DFT results

formula & case & functional & remark & Fermi-referenced Ru 3d5/2 XPS binding energy calibrated to a single measured peak [eV] & Ru 3d5/2 core-level shift with respect to the substrate line [eV] \\
\hline
ruthenium (0001) bearing a complete H adlayer in the fcc positions & surface Ru atom (bonded to 2 H and 9 Ru; level with the adsorbate-free surface's top heavy atom; one of 2 alike) beside reacted 3-hexyne (turned into C6H11 (with H from the slab, on H and Ru)), adsorption density 0.99 nm⁻² & RPBE ΔSCF on r2SCAN+rVV10 geometries & its lab check passed, but had no case like this; other products may be lower & 279.72 & -0.28 \\